Ra3SrBi2 (Immm) by DFT-PBEsol -> crystal density 7.25 g/cc, DOS(EF) 0.66 per eV per atom
TiNbCu2Ga4 (I4/mmm) by r2SCAN+rVV10 -> crystal density 7.92 g/cc, ΔE vs. competing phases 6 meV per atom, cohesion energy 4.38 eV/atom, DOS(EF) 0.32 per eV per atom
CeNi2Zn (Fm-3m) by DFT-PBEsol -> crystal density 8.65 g/cc, DOS(EF) 0.78 per eV per atom
ZnAl2Te4 (I-4) by r2SCAN+rVV10 -> crystal density 4.91 g/cc, ΔE vs. competing phases -24 meV per atom, cohesion energy 3.29 eV/atom [experiment: density = 4.95 g/cm³ (defect chalcopyrite (uncertain))]
AuSe2Cl (Cmcm) by r2SCAN+rVV10 -> crystal density 7.14 g/cc, ΔE vs. competing phases 5 meV per atom, cohesion energy 2.88 eV/atom, DOS(EF) 0.06 per eV per atom
MgAl2P2 (P63/mmc) by DFT-r2SCAN -> crystal density 2.39 g/cc, ΔE vs. competing phases 106 meV per atom, cohesion energy 3.70 eV/atom
Ta3WBC3 (Cmcm) by r2SCAN+rVV10 -> crystal density 14.77 g/cc, ΔE vs. competing phases -32 meV per atom, cohesion energy 8.53 eV/atom, DOS(EF) 0.21 per eV per atom
PuCo6Ni6B6 (R-3m) by DFT-r2SCAN -> crystal density 9.04 g/cc, ΔE vs. competing phases 7 meV per atom, cohesion energy 5.38 eV/atom, DOS(EF) 0.65 per eV per atom
FeCoP (Pnma) by DFT-r2SCAN -> crystal density 7.50 g/cc, ΔE vs. competing phases -30 meV per atom, cohesion energy 4.69 eV/atom, DOS(EF) 0.25 per eV per atom
La2Cu (Pnma) by DFT-r2SCAN -> crystal density 6.33 g/cc, cohesion energy 4.00 eV/atom
Li3Ge4Cl11 (C2) by r2SCAN+D4 -> crystal density 2.60 g/cc, ΔE vs. competing phases 55 meV per atom
Rb2PoBr6 (I4/m) by r2SCAN+rVV10 -> crystal density 4.53 g/cc, ΔE vs. competing phases -95 meV per atom, cohesion energy 2.71 eV/atom